| Formula | System | Method | Remark | Result |
|---|---|---|---|---|
| Li-Sc co-doped wurtzite ZnO with 8.33% Li and 8.33% Sc on the cation sites | cell and ions relaxed to zero stress, single Zn<sub>40</sub>Li<sub>4</sub>Sc<sub>4</sub>O<sub>48</sub> SQS cell | r²SCAN+rVV10 | - | mean basal-plane Born effective charge of Zn (⊥ c) 2.06 e; mean BEC of Zn along c 2.09 e; mean basal-plane Born effective charge of Li (⊥ c) 1.04 e; mean BEC of Li along c 1.08 e; mean basal-plane Born effective charge of Sc (⊥ c) 3.24 e; mean BEC of Sc along c 3.47 e |
| gallium-doped wurtzite Zn<sub>0.67</sub>Mg<sub>0.33</sub>O (12.5% of the cation sites) with 6.25% compensating cation vacancies | cell and ions relaxed to zero stress, single Zn<sub>23</sub>Mg<sub>16</sub>Ga<sub>6</sub>O<sub>48</sub> SQS cell | r²SCAN+rVV10 | - | mean basal-plane Born effective charge of Zn (⊥ c) 2.00 e; mean BEC of Zn along c 2.03 e; mean basal-plane Born effective charge of Mg (⊥ c) 1.90 e; mean BEC of Mg along c 1.99 e; mean basal-plane Born effective charge of Ga (⊥ c) 2.70 e; mean BEC of Ga along c 2.79 e |
| Ca-doped wurtzite ZnO with Ca on 8.33% of cation sites | (0001) film, -1% biaxial strain, one Zn<sub>44</sub>Ca<sub>4</sub>O<sub>48</sub> SQS | r²SCAN+rVV10 | - | mean basal-plane Born effective charge of Zn (⊥ c) 2.06 e; mean BEC of Zn along c 2.12 e; mean basal-plane Born effective charge of Ca (⊥ c) 2.29 e; mean BEC of Ca along c 2.34 e; mean basal-plane Born effective charge of O (⊥ c) -2.08 e; mean BEC of O along c -2.14 e |
| Ca-doped wurtzite ZnO with Ca on 8.33% of cation sites | cell and ions relaxed to zero stress, single Zn<sub>44</sub>Ca<sub>4</sub>O<sub>48</sub> SQS cell | r²SCAN+rVV10 | - | mean basal-plane Born effective charge of Zn (⊥ c) 2.07 e; mean BEC of Zn along c 2.11 e; mean basal-plane Born effective charge of Ca (⊥ c) 2.28 e; mean BEC of Ca along c 2.36 e; mean basal-plane Born effective charge of O (⊥ c) -2.09 e; mean BEC of O along c -2.13 e |
| ZrO<sub>2</sub>:Zn (Pca2₁, 3.12% cation-site substitution, 1.56% of O sites vacant for charge balance) | (001) film, -2% biaxial strain, one Zr<sub>31</sub>ZnO<sub>63</sub> SQS | r²SCAN+rVV10 | - | Z*(Zn), mean 2.44 e; Z*(Zr), mean 5.35 e; Z*(O), mean -2.67 e |
| Mg-doped wurtzite ZnO with Mg on 16.7% of cation sites | (0001) film, -1% biaxial strain, one Zn<sub>40</sub>Mg<sub>8</sub>O<sub>48</sub> SQS | r²SCAN+rVV10 | - | mean basal-plane Born effective charge of Zn (⊥ c) 2.03 e; mean BEC of Zn along c 2.11 e; mean basal-plane Born effective charge of Mg (⊥ c) 1.91 e; mean BEC of Mg along c 1.96 e; mean basal-plane Born effective charge of O (⊥ c) -2.01 e; mean BEC of O along c -2.08 e |
| Zn-Hf co-doped wurtzite Al<sub>0.67</sub>Sc<sub>0.33</sub>N with 8.33% Zn and 8.33% Hf on the cation sites | cell and ions relaxed to zero stress, single Al<sub>24</sub>Sc<sub>16</sub>Hf<sub>4</sub>Zn<sub>4</sub>N<sub>48</sub> SQS cell | r²SCAN+rVV10 | - | mean basal-plane Born effective charge of Zn (⊥ c) 1.90 e; mean BEC of Zn along c 2.04 e; mean basal-plane Born effective charge of N (⊥ c) -2.81 e; mean BEC of N along c -3.04 e |
| Cd-doped wurtzite ZnO with Cd on 25% of cation sites | (0001) film, -1% biaxial strain, one Zn<sub>36</sub>Cd<sub>12</sub>O<sub>48</sub> SQS | r²SCAN+rVV10 | - | mean basal-plane Born effective charge of Zn (⊥ c) 2.13 e; mean BEC of Zn along c 2.18 e; mean basal-plane Born effective charge of Cd (⊥ c) 2.22 e; mean BEC of Cd along c 2.30 e; mean basal-plane Born effective charge of O (⊥ c) -2.15 e; mean BEC of O along c -2.21 e |
| lanthanum-doped wurtzite ZnO (4.17% of the cation sites) with 2.08% compensating cation vacancies | cell and ions relaxed to zero stress, single Zn<sub>45</sub>La<sub>2</sub>O<sub>48</sub> SQS cell | r²SCAN+rVV10 | - | mean basal-plane Born effective charge of Zn (⊥ c) 2.07 e; mean BEC of Zn along c 2.13 e; mean basal-plane Born effective charge of La (⊥ c) 3.90 e; mean BEC of La along c 4.38 e; mean basal-plane Born effective charge of O (⊥ c) -2.11 e; mean BEC of O along c -2.18 e |
| tin-doped wurtzite Zn<sub>0.67</sub>Mg<sub>0.33</sub>O (2.08% of the cation sites) with 2.08% compensating cation vacancies | cell and ions relaxed to zero stress, single Zn<sub>30</sub>Mg<sub>16</sub>SnO<sub>48</sub> SQS cell | r²SCAN+rVV10 | - | mean basal-plane Born effective charge of Zn (⊥ c) 2.02 e; mean BEC of Zn along c 2.06 e; mean basal-plane Born effective charge of Mg (⊥ c) 1.88 e; mean BEC of Mg along c 2.01 e; mean basal-plane Born effective charge of Sn (⊥ c) 3.34 e; mean BEC of Sn along c 3.92 e |
| polar orthorhombic (Pca21) Hf0.5Zr0.5O2 with Zn on 3.12% of the cation sites and compensating vacancies on 1.56% of the O sites | (001) film at 0% biaxial strain, one quasi-random Zr16Hf15ZnO63 cell | r²SCAN+rVV10 | - | Z*(Zn), mean 2.40 e; Z*(Hf), mean 5.22 e; Z*(Zr), mean 5.30 e; Z*(O), mean -2.63 e |
| wurtzite ZnO with In on 4.17% of the cation sites and compensating vacancies on 2.08% of the cation sites | stress-free, one quasi-random Zn45In2O48 cell | r²SCAN+rVV10 | - | mean basal-plane Born effective charge of Zn (⊥ c) 2.09 e; mean BEC of Zn along c 2.13 e; mean basal-plane Born effective charge of In (⊥ c) 2.90 e; mean BEC of In along c 3.24 e; mean basal-plane Born effective charge of O (⊥ c) -2.08 e; mean BEC of O along c -2.14 e |
| Sr-doped wurtzite ZnO with Sr on 8.33% of cation sites | cell and ions relaxed to zero stress, single Zn<sub>44</sub>Sr<sub>4</sub>O<sub>48</sub> SQS cell | r²SCAN+rVV10 | - | mean basal-plane Born effective charge of Zn (⊥ c) 2.07 e; mean BEC of Zn along c 2.12 e; mean basal-plane Born effective charge of Sr (⊥ c) 2.40 e; mean BEC of Sr along c 2.46 e; mean basal-plane Born effective charge of O (⊥ c) -2.10 e; mean BEC of O along c -2.15 e |
| wurtzite Zn0.67Mg0.33O with Ce on 2.08% of the cation sites and compensating vacancies on 2.08% of the cation sites | stress-free, one quasi-random Zn30Mg16CeO48 cell | r²SCAN+rVV10 | - | mean basal-plane Born effective charge of Zn (⊥ c) 2.01 e; mean BEC of Zn along c 2.06 e; mean basal-plane Born effective charge of Mg (⊥ c) 1.90 e; mean BEC of Mg along c 1.98 e; mean basal-plane Born effective charge of Ce (⊥ c) 4.77 e; mean BEC of Ce along c 5.28 e |
| Be-doped wurtzite ZnO with Be on 8.33% of cation sites | (0001) film, -1% biaxial strain, one Zn<sub>44</sub>Be<sub>4</sub>O<sub>48</sub> SQS | r²SCAN+rVV10 | - | mean basal-plane Born effective charge of Zn (⊥ c) 2.05 e; mean BEC of Zn along c 2.13 e; mean basal-plane Born effective charge of Be (⊥ c) 1.95 e; mean BEC of Be along c 2.00 e; mean basal-plane Born effective charge of O (⊥ c) -2.05 e; mean BEC of O along c -2.12 e |
| monoclinic HfO<sub>2</sub>, space group P21/c, doped with zinc (9.38% of cation sites) and containing 4.69% compensating oxygen vacancies | cell and ions relaxed to zero stress, single Hf<sub>29</sub>Zn<sub>3</sub>O<sub>61</sub> SQS cell | r²SCAN+rVV10 | - | Z*(Zn), mean 2.44 e; Z*(Hf), mean 5.04 e; Z*(O), mean -2.52 e |
| yttrium-doped wurtzite Zn<sub>0.67</sub>Mg<sub>0.33</sub>O (12.5% of the cation sites) with 6.25% compensating cation vacancies | cell and ions relaxed to zero stress, single Zn<sub>23</sub>Mg<sub>16</sub>Y<sub>6</sub>O<sub>48</sub> SQS cell | r²SCAN+rVV10 | - | mean basal-plane Born effective charge of Zn (⊥ c) 2.00 e; mean BEC of Zn along c 2.02 e; mean basal-plane Born effective charge of Mg (⊥ c) 1.88 e; mean BEC of Mg along c 2.04 e; mean basal-plane Born effective charge of Y (⊥ c) 3.45 e; mean BEC of Y along c 3.58 e |
| yttrium-doped wurtzite Zn<sub>0.67</sub>Mg<sub>0.33</sub>O (4.17% of the cation sites) with 2.08% compensating cation vacancies | cell and ions relaxed to zero stress, single Zn<sub>29</sub>Mg<sub>16</sub>Y<sub>2</sub>O<sub>48</sub> SQS cell | r²SCAN+rVV10 | - | mean basal-plane Born effective charge of Zn (⊥ c) 2.01 e; mean BEC of Zn along c 2.05 e; mean basal-plane Born effective charge of Mg (⊥ c) 1.88 e; mean BEC of Mg along c 1.98 e; mean basal-plane Born effective charge of Y (⊥ c) 3.32 e; mean BEC of Y along c 3.66 e |
| Be-doped wurtzite ZnO with Be on 33.3% of cation sites | cell and ions relaxed to zero stress, single Zn<sub>32</sub>Be<sub>16</sub>O<sub>48</sub> SQS cell | r²SCAN+rVV10 | - | mean basal-plane Born effective charge of Zn (⊥ c) 2.02 e; mean BEC of Zn along c 2.10 e; mean basal-plane Born effective charge of Be (⊥ c) 1.92 e; mean BEC of Be along c 1.96 e; mean basal-plane Born effective charge of O (⊥ c) -1.99 e; mean BEC of O along c -2.05 e |
| Zn-Ti co-doped wurtzite Al<sub>0.67</sub>Sc<sub>0.33</sub>N with 4.17% Zn and 4.17% Ti on the cation sites | cell and ions relaxed to zero stress, single Al<sub>28</sub>Sc<sub>16</sub>Ti<sub>2</sub>Zn<sub>2</sub>N<sub>48</sub> SQS cell | r²SCAN+rVV10 | - | mean basal-plane Born effective charge of Zn (⊥ c) 1.78 e; mean BEC of Zn along c 1.95 e; mean basal-plane Born effective charge of N (⊥ c) -2.78 e; mean BEC of N along c -2.98 e |
| Li-Al co-doped wurtzite ZnO with 25% Li and 25% Al on the cation sites | cell and ions relaxed to zero stress, single Zn<sub>24</sub>Li<sub>12</sub>Al<sub>12</sub>O<sub>48</sub> SQS cell | r²SCAN+rVV10 | - | mean basal-plane Born effective charge of Zn (⊥ c) 1.98 e; mean BEC of Zn along c 2.06 e; mean basal-plane Born effective charge of Li (⊥ c) 1.02 e; mean BEC of Li along c 1.04 e; mean basal-plane Born effective charge of Al (⊥ c) 2.62 e; mean BEC of Al along c 2.71 e |
| yttrium-doped wurtzite ZnO (8.33% of the cation sites) with 4.17% compensating cation vacancies | cell and ions relaxed to zero stress, single Zn<sub>42</sub>Y<sub>4</sub>O<sub>48</sub> SQS cell | r²SCAN+rVV10 | the cell is held, and may deform if free | mean basal-plane Born effective charge of Zn (⊥ c) 2.07 e; mean BEC of Zn along c 2.11 e; mean basal-plane Born effective charge of Y (⊥ c) 3.69 e; mean BEC of Y along c 3.84 e; mean basal-plane Born effective charge of O (⊥ c) -2.12 e; mean BEC of O along c -2.17 e |